Calculated properties

- orthorhombic MoZrS$_4$ [Pmmn, no. 59]: optB88-vdW (remark: without LO-TO splitting) highest zone-center phonon 379 cm-1
- rhombohedral SrBa$_2$B$_2$O$_6$ [R-3m, no. 166]: DFT (LDA) hole mass (harmonic mean over directions) 1.601 m_e, shear modulus (Hill average) 35.08 GPa, Young's modulus (Hill average) 93.22 GPa, elastic constant C11 190.7 GPa, elastic constant C12 89.82 GPa
- triclinic AlInZnSe$_3$Te [P1, no. 1]: r²SCAN0 calculated band gap 3.04 eV
- tetragonal CdCuAgSiSe$_4$ [I-4, no. 82], on the lattice of AgCuZnSiSe4: SCAN0 calculated band gap 2.56 eV
- tetragonal ScY$_2$CdN [P4/mmm, no. 123]: DFT (r2SCAN) resistivity times mean free path, ρλ (along c) 25.41 10⁻¹⁶ Ω m²
- rhombohedral PbCdF$_6$ [R-3, no. 148]: DFT (r2SCAN) (remark: doubtful) lattice constant a 5.311 Å, lattice constant c 15.33 Å
- tetragonal AlHfC$_2$ [P4/mmm, no. 123]: DFT-PBEsol formation energy -0.08 eV/atom
- rhombohedral InScN$_2$ [R-3m, no. 166]: PBEsol on HSE06 bands + SOC (remark: doubtful) hole mobility at 300 K (in the basal plane) 209.3 cm²/(V s), hole mobility at 300 K (along c) 73.08 cm²/(V s), hole mobility at 300 K (in the strained plane, on average) 209.3 cm²/(V s), hole mobility at 300 K (normal to the strained plane) 73.08 cm²/(V s)
- tetragonal AgPtTi$_2$ [P4/mmm, no. 123]: DFT-PBEsol resistivity at 300 K 22.2 μΩ cm
- Cd3Ir2Ag [P4/mmm]: DFT (LDA) density of states within about 0.2 eV of the Fermi level 0.369 states/eV per atom
- tetragonal Li$_4$Cs$_2$BrCl$_5$ [I-42m, no. 121]: HISS+SOC transverse speed of sound in a polycrystal 1.931 km/s, elastic Debye temperature 216.6 K
- tetragonal Mg$_4$SSe$_2$Te [P-4m2, no. 115]: DFT (r2SCAN) electron effective mass 0.23 m_e
- orthorhombic Co$_2$Pt [Cmcm, no. 63]: HSE03 calculated band gap 0.00 eV
- monoclinic Ga$_3$GeCN$_3$ [Pm, no. 6], on the lattice of Ga3SiCN3: DFT (r2SCAN) calculated smallest direct gap 2.745 eV
- rhombohedral Ga$_5$InB$_2$Sb$_8$ [R3m, no. 160], -3% uniaxial strain along [11-20]: MACE-MPA-0+D3(BJ) (machine-learned potential) volume 26.2 Å³/atom
- monoclinic H$_4$CrO$_2$Br$_2$ [C2/m, no. 12]: PBEsol+DMFT calculated band gap 2.83 eV
- tetragonal PtCu$_2$Fe [P4/mmm, no. 123]: rev-vdW-DF2 magnetic moment 0.86 μB/atom
- tetragonal Al$_4$HgCu [P4/mmm, no. 123]: DFT (LDA) volume 17.3 Å³/atom
- trigonal TlKO$_2$ [P-3m1, no. 164]: PET-MAD-S 1.6 (machine-learned potential) (remark: without LO-TO splitting) highest zone-center phonon 427 cm-1
- hexagonal SrSe [P6$_3$/mmc, no. 194]: DFT-PBEsol (remark: without LO-TO splitting) highest zone-center phonon 183 cm-1
- orthorhombic Nb$_4$SiCN$_2$ [Pmm2, no. 25]: rMS-RPBEl (remark: doubtful: the average over energy may be far from the value at the Fermi level itself, and can even change the other way) density of states within about 0.2 eV of the Fermi level 0.398 states/eV per atom
- monoclinic Bi$_2$AsSe [C2/m, no. 12]: HSE12 density of states within about 0.4 eV of the Fermi level 0.390 states/eV per atom
- tetragonal BaSr$_4$O$_5$ [I4/mmm, no. 139]: MACE-MPA-0 (machine-learned potential) lowest optical phonon at the zone centre (negative if imaginary) 63.69 cm⁻¹
- MgCu2GeSeTe3 [Cm]: DFT-PBEsol formation energy -0.28 eV/atom
- Co2FeSi [Fm-3m], -2.4% uniaxial strain along [001]: HSEsol lowest optical phonon at the zone centre (negative if imaginary) 266.2 cm⁻¹
- hexagonal NbSe [P6$_3$/mmc, no. 194]: PBEsol+DMFT largest lasting moment of a d shell in the paramagnet 0.163 μB, largest instantaneous moment of a d shell 1.729 μB, mass enhancement of the quasiparticles 1.153
- KAsF4 [C2], +1.5% biaxial strain in the (001) plane, other dimensions held: DFT (r2SCAN) static dielectric constant 6.3
- CuGaSn [F-43m]: DFT-PBEsol calculated band gap 0.00 eV
- BaAl2Zn2 [I4/mmm]: DFT (r2SCAN) formation energy -0.28 eV/atom
- Ge6S5Se [P-3m1]: MACE-MPA-0 (machine-learned potential) lowest optical phonon at the zone centre (negative if imaginary) -85.43 cm⁻¹
- monoclinic CuRb$_2$Sc$_3$O$_6$ [C2/m, no. 12]: hybrid DFT (HSE06) median energy of the optical transitions 9.908 eV
- hexagonal Ti [P6/mmm, no. 191], -0.75% uniaxial strain along [0001]: DFT-PBEsol density of states within about 0.2 eV of the Fermi level 0.990 states/eV per atom, mean Fermi velocity 2.285 10⁵ m/s, energy relative to the unstrained cell 0.718 meV/atom, uniaxial stress, positive in tension -1.821 GPa